First-principles data

* H-covered Ge(111) with one adatom bound to each topmost Ge, etch step (*Ge)3GeH + HCl(g) → (*Ge)2GeHCl + *GeH (HCl breaking the Ge-Ge back bond), 1.25 nm² surface cell: r2SCAN+rVV10 Ge-Cl distance at the transition state (a bond that the reaction forms) 3.01 Å, Ge-H distance at the transition state (a bond that the reaction forms) 1.75 Å, Cl-H distance at the transition state (a bond that the reaction breaks) 2.07 Å, Ge-Ge distance at the transition state (a bond that the reaction breaks) 2.95 Å, lower bound on the transition state's imaginary frequency 359 cm-1